{"compound": "Sb₂SeTe₂", "system": "nanosheet, biaxial in-plane strain ε = +4.8%", "method": "PBE", "minimum optical phonon frequency ω_min at the Γ point (imaginary modes negative) [1/cm]": 39.02}
{"compound": "magnesium mercury selenide (MgHgSe₂)", "space_group": "R3m, No. 160", "method": "LDA", "minimum optical phonon frequency ω_min at the Γ point (imaginary modes negative) [1/cm]": 15.10}